Calculated properties

When the band of the antisymmetric Si-O stretch of O bonded to two Si (one mode per cell) at the reacting site after the step O-H* + SiH3(NiPr2) → O-SiH3* + HNiPr2 on amorphous SiO2 with 4.1 OH per nm² (1.5 nm² cell) is calculated with rev-vdW-DF2 (remark: such values missed their lab check in r2SCAN+rVV10; one small patch, and a learned potential made the glass; the product may have lower forms), the harmonic vibrational wavenumber ν̃ is 1081 cm^-1.